Computed values

amorphous gallium-zinc oxide (1:2 Ga:Zn), O atom (bonded to 1 Ga and 3 Zn; 2.62 Å from the defect) at an O vacancy holding one H (charge -1; as H on metal; the missing O was bonded to 1 Ga and 2 Zn; nearest metals Zn at 1.5 Å, Ga at 1.6 Å, Zn at 1.9 Å, Ga at 3.2 Å and Zn at 3.2 Å) by r²SCAN (remark: such values missed their lab check; a learned potential made the glass; metals trap two of the electrons, and in HSE06 such forms are almost never as stable as charge +1) -> quadrupole coupling C_Q of ¹⁷O -2.19 MHz, field-gradient asymmetry η 0.42
amorphous In-Ga-Zn oxide (In:Ga:Zn = 2:1:3), O atom (bonded to 4 In; 2.79 Å from the defect) at interstitial H (charge -1; as a hydroxyl; nearest metals Zn at 2.5 Å, In at 2.7 Å, Zn at 2.7 Å, Zn at 2.8 Å and In at 3.1 Å) by LAK on r²SCAN geometries (remark: such values missed their lab check; a learned potential made the glass; metals trap two of the electrons, and in HSE06 such forms are almost never as stable as charge +1; includes a lasting rearrangement of the glass) -> quadrupole coupling C_Q of ¹⁷O 2.27 MHz
amorphous In-Zn oxide (In:Zn = 1:3), O atom (bonded to 1 In and 3 Zn; 3.73 Å from the defect) at an O vacancy (charge +2; the missing O was bonded to 4 Zn; nearest metals Zn at 1.9 Å, Zn at 2.1 Å, Zn at 2.4 Å, Zn at 2.9 Å and Zn at 2.9 Å) by r²SCAN (remark: such values missed their lab check; a learned potential made the glass; the sign means little, as η is near 1) -> quadrupole coupling C_Q of ¹⁷O 2.56 MHz, field-gradient asymmetry η 0.90
In-Ga-Zn oxide (amorphous, 10:1:1 metal atomic ratio), O atom (bonded to 3 In and 1 Zn; to 2 In and 1 Zn without the defect; 3.81 Å from the defect) at an O vacancy holding one H (charge +1; as H on metal; the missing O was bonded to 4 In; nearest metals In at 2.0 Å, In at 2.5 Å, In at 2.6 Å, In at 3.4 Å and In at 4.2 Å) by r²SCAN (remark: such values missed their lab check; a learned potential made the glass) -> quadrupole coupling C_Q of ¹⁷O 2.69 MHz, field-gradient asymmetry η 0.20
amorphous indium-gallium oxide (1:2 In:Ga), O atom (neighbours Ga at 1.85 Å (which has 4 O), In at 2.17 Å (6 O), Ga at 2.21 Å (5 O), In at 2.28 Å (6 O); 3.78 Å from the defect) at an O vacancy holding one H (charge +1; as H on metal; the missing O was bonded to 3 Ga; nearest metals Ga at 1.9 Å, Ga at 2.3 Å, Ga at 2.7 Å, Ga at 2.9 Å and Ga at 2.9 Å) by r²SCAN (remark: such values missed their lab check; a learned potential made the glass; the sign means little, as η is near 1) -> quadrupole coupling C_Q of ¹⁷O -2.15 MHz, field-gradient asymmetry η 0.85
amorphous Ga-Zn oxide (Ga:Zn = 5:1), O atom (bonded to 2 Ga and 1 Zn; 2.78 Å from the defect) at an O vacancy (charge +2; the missing O was bonded to 2 Ga and 1 Zn; nearest metals Ga at 2.1 Å, Ga at 2.5 Å, Zn at 2.6 Å, Ga at 2.9 Å and Ga at 3.3 Å) by HSE06 on r²SCAN geometries (remark: such values missed their lab check; a learned potential made the glass; includes a lasting rearrangement of the glass) -> quadrupole coupling C_Q of ¹⁷O 5.05 MHz
In-Ga-Zn oxide (amorphous, 1:3:6 metal atomic ratio), O atom (bonded to 4 Zn; 3.26 Å from the defect) at an O vacancy holding one H (charge +1; as H on metal; the missing O was bonded to 1 Ga and 3 Zn; nearest metals Zn at 1.8 Å, Zn at 1.8 Å, Zn at 2.7 Å, Zn at 2.9 Å and Ga at 2.9 Å) by LAK on r²SCAN geometries (remark: such values missed their lab check; a learned potential made the glass; includes a lasting rearrangement of the glass) -> quadrupole coupling C_Q of ¹⁷O -1.47 MHz
amorphous gallium-zinc oxide (1:5 Ga:Zn), O atom (bonded to 1 Ga and 3 Zn; 2.43 Å from the defect) at an O vacancy holding one H (charge -1; as H on metal; the missing O was bonded to 1 Ga and 3 Zn; nearest metals Ga at 1.6 Å, Zn at 1.7 Å, Zn at 2.1 Å, Zn at 2.2 Å and Zn at 3.0 Å) by HSE06 on r²SCAN geometries (remark: such values missed their lab check; a learned potential made the glass; it may ionize in a larger cell; metals trap two of the electrons, and in HSE06 such forms are almost never as stable as charge +1) -> quadrupole coupling C_Q of ¹⁷O -3.41 MHz
amorphous indium-zinc oxide (1:5 In:Zn), O atom (bonded to 3 Zn; 3.21 Å from the defect) at an O vacancy (charge 0; the missing O was bonded to 4 Zn; nearest metals Zn at 1.6 Å, Zn at 1.7 Å, Zn at 1.8 Å, Zn at 2.0 Å and Zn at 3.4 Å) by LAK on r²SCAN geometries (remark: such values missed their lab check; a learned potential made the glass) -> quadrupole coupling C_Q of ¹⁷O 4.28 MHz
amorphous gallium-zinc oxide (1:1 Ga:Zn), O atom (bonded to 2 Ga and 1 Zn; 3.01 Å from the defect) at an O vacancy holding two H (charge 0; as two H on metals; the missing O was bonded to 2 Ga and 1 Zn; nearest metals Ga at 1.8 Å, Ga at 2.1 Å, Zn at 2.1 Å, Ga at 3.5 Å and Zn at 3.7 Å) by HSE06 on r²SCAN geometries (remark: such values missed their lab check; a learned potential made the glass) -> quadrupole coupling C_Q of ¹⁷O 6.66 MHz
amorphous In-Ga-Zn oxide (In:Ga:Zn = 5:1:6), O atom (bonded to 4 In; 2.47 Å from the defect) at interstitial H (charge +1; as a hydroxyl; nearest metals In at 2.4 Å, Zn at 2.5 Å, In at 2.6 Å, In at 2.7 Å and In at 3.0 Å) by LAK on r²SCAN geometries (remark: such values missed their lab check; a learned potential made the glass) -> quadrupole coupling C_Q of ¹⁷O 2.70 MHz
amorphous In-Ga oxide (In:Ga = 1:5), O atom (bonded to 3 Ga at 1.86 to 1.88 Å) (the highest in coupling of 3 such), defect-free, quenched sample 4 by r²SCAN (remark: such values missed their lab check; a learned potential made the glass) -> quadrupole coupling C_Q of ¹⁷O 6.67 MHz, field-gradient asymmetry η 0.22